First-principles data

Ag$_{2}$K$_{2}$GeBr$_{6}$ (C2/m, no. 12) by HSE06 → calculated least direct gap 2.77 eV, calculated band gap with spin-orbit coupling 2.67 eV
SnHg$_{2}$Br$_{6}$ (P$\bar{1}$, no. 2) by HSE06 → calculated least direct gap 2.62 eV, calculated band gap with spin-orbit coupling 2.37 eV, calculated least direct gap with spin-orbit coupling 2.60 eV
Cu$_{3}$YSr$_{2}$O$_{6}$ (P4/mmm, no. 123) by r²SCAN → calculated least direct gap 0.88 eV
HgTlBr$_{2}$F (P2$_{1}$/m, no. 11) by HSE06 → calculated least direct gap 3.24 eV, calculated band gap with spin-orbit coupling 2.98 eV, calculated least direct gap with spin-orbit coupling 3.20 eV
NpCaCsCl$_{6}$ (P$\bar{3}$1c, no. 163) by HSE06 → calculated least direct gap 3.95 eV
Na8GeO6 (P63cm) by r²SCAN → calculated least direct gap 2.29 eV
AgAsF$_{6}$ (Fm$\bar{3}$m, no. 225) by r²SCAN → calculated least direct gap 2.60 eV
SnZnTeO$_{6}$ (P$\bar{3}$1c, no. 163) by r²SCAN → calculated least direct gap 1.36 eV, calculated band gap with spin-orbit coupling 1.36 eV
(NH$_{4}$)$_{2}$CO$_{3}$·H$_{2}$O (Pnma, no. 62) by HSE06 → calculated least direct gap 6.17 eV, calculated band gap with spin-orbit coupling 6.11 eV
LiLaPdSn (F-43m) by HSE06 → calculated least direct gap 0.92 eV, calculated band gap with spin-orbit coupling 0.37 eV, calculated least direct gap with spin-orbit coupling 0.88 eV
AuTeCl$_{7}$ (P$\bar{1}$, no. 2) by HSE06 → calculated least direct gap 2.86 eV, calculated band gap with spin-orbit coupling 2.65 eV, calculated least direct gap with spin-orbit coupling 2.89 eV
TlCrS$_{2}$O$_{8}$ (P$\bar{3}$, no. 147) by r2SCAN+U → calculated least direct gap 3.45 eV, calculated band gap with spin-orbit coupling 3.41 eV